Computed values

Compound, Space group, Functional, Bulk modulus [GPa]
O4 Pd1 Sr2, #55, DFT-r2SCAN, 105